The ligand transfer F* + Ga(NMe2)3 → NMe2* + GaF(NMe2)2, which hands NMe2 to a top Si atom (originally bonded to 3 O and 1 F) on a-SiO2 with 4.1 F/nm² (1.45 nm² slab cell) was studied in r2SCAN+rVV10 (remark: this method missed its lab check on barriers; a lower path may exist; one patch of a glass that a learned potential made; the saddle may be that of another motion; the surface is metastable, as it has a lower form), where its energy barrier from the adsorbed state equals 0.66 eV, its transition-state energy relative to the separated reactants equals -0.23 eV and its reverse barrier (from the adsorbed state) equals 1.00 eV.